Compound; Symmetry; Case; Method; Remark; ΔHf [eV/atom]; observed
rhombohedral HfSeHBr; R3m; 2D sheet, 1 layer; MACE-MPA-0+D3(BJ) (machine-learned potential); -; -1.2; -
MoW2Al3O12; C2/m; -; DFT (r2SCAN); -; -2.7; -
orthorhombic BaSr5Sn2Te8; Amm2; -; DFT (r2SCAN); -; -1.6; -
hexagonal W2MoCrN4; P-6m2; -; MS-B86bl; doubtful: it includes the strain energy of another functional's geometry; -0.1; -
orthorhombic W2MoCo3; Pmm2; -; hybrid DFT (HSE06); doubtful: it includes the strain energy of another functional's geometry; 0.6; -
AgHg2TlS4; I-42m; -; r2SCAN+SOC; -; -0.2; -
orthorhombic BaLaNO; Pca21; -; r2SCAN+D3(BJ); doubtful: it relaxed to a cell whose proportions differ from the given one's by over 8%; -2.1; -
rhombohedral Li2SeI6; R-3; -; PBEsol+D3(BJ); doubtful: it includes the strain energy of another functional's geometry; -1.0; -
TaNb3O10; Pm; -; DFT-PBEsol; -; -2.7; -
Hf7TiC8; C2/m; -; PET-MAD-S 1.6 (machine-learned potential); -; -1.1; -
orthorhombic Fe3Co2Ni7; Pmmm; -; WC; doubtful: it includes the strain energy of another functional's geometry; -0.1; -
orthorhombic Ba6Zn2HgIn3; Immm; -; r2SCAN-L; doubtful: it includes the strain energy of another functional's geometry; -0.4; -
V5RuFe4; P4/mmm; -; TM; doubtful: it includes the strain energy of another functional's geometry; -0.2; -
WCoPt; Imm2; -; mBEEF; doubtful: it includes the strain energy of another functional's geometry; -0.1; -
orthorhombic TiVO4; Pmc21; -; BEEF-vdW; doubtful: it includes the strain energy of another functional's geometry; -2.7; -
GaAlSb2; Pca21; -; rev-vdW-DF2; doubtful: it includes the strain energy of another functional's geometry; -0.1; -
tetragonal LaYAu8Ag4; P4/mmm; -; DFT-PBEsol; -; -0.4; -
orthorhombic KSrBr3; Cmcm; -; WC; doubtful: it includes the strain energy of another functional's geometry; -2.1; -
Rh2Ge; Pnma; -; DFT-PBEsol; -; -0.5; -
monoclinic K4AuBr2Cl; P2/m; -; DFT (r2SCAN); -; -1.6; -
orthorhombic WSSe; Pmma; 2D sheet, 1 layer; rev-vdW-DF2; doubtful: it includes the strain energy of another functional's geometry; -0.7; -
trigonal Nb6InS8; P3; -; optB88-vdW; doubtful: it includes the strain energy of another functional's geometry; -1.2; -
tetragonal Ti5PdSb2; I4/mcm; -; r2SCAN+SOC; doubtful: it includes the strain energy of another functional's geometry; -0.5; -
monoclinic SnGePb3Si3; Cm; -; WC; doubtful: it includes the strain energy of another functional's geometry; 0.3; -
tetragonal LaY4Au5; P4/mmm; -; hybrid DFT (HSE06); doubtful: it includes the strain energy of another functional's geometry; -0.9; -
trigonal MgCd2S2Te; P3m1; -; DFT (r2SCAN); -; -0.9; -
ZrO2; Pbcn; -; hybrid DFT (HSE06); -; -3.6; ZrO2 (phase not stated): formation enthalpy = -1090 kJ/mol, or -3.77 eV/atom
rhombohedral CdInSbS; R3m; -; DFT (LDA); doubtful: it includes the strain energy of another functional's geometry; -0.3; -
orthorhombic InGaTe3; Cmc21; -; DFT (r2SCAN); doubtful: it includes the strain energy of another functional's geometry; -0.4; -
orthorhombic Ag2GeS2Se; Cmc21; -; N12; doubtful: it includes the strain energy of another functional's geometry; -0.2; -
tetragonal Ga2GeSe; I-42d; -; optB86b-vdW; doubtful: it includes the strain energy of another functional's geometry; -0.3; -
rhombohedral NaAg2InCl6; R3; -; r2SCAN+D3(BJ); -; -1.3; -